First-principles data

Crystal & Space group & System & Theory & Remark & Formation energy [eV] \\
\hline
monoclinic LuGaO$_3$ (lutetium gallium oxide) & C2/m & neutral interstitial Ga, 30-atom cell, from the pure elements & PBEsol & - & 2.6 \\
hexagonal BaFe$_2$Al$_9$ intermetallic & P6/mmm & neutral Fe vacancy, 24-atom cell, from the pure elements & PET-OMat-S (machine-learned potential) & - & 1.4 \\
tetragonal PdAgCu$_2$ intermetallic & P4/mmm & neutral Pd vacancy, 32-atom cell, from the pure elements & PBE & doubtful: it includes the strain energy of another functional's geometry & 1.2 \\
tetragonal CdTe (cadmium telluride) & I$\bar{4}$m2 & neutral Te vacancy, under +0.75% of biaxial strain in the (001) plane, 32-atom cell, Te-rich & PBEsol & - & 2.5 \\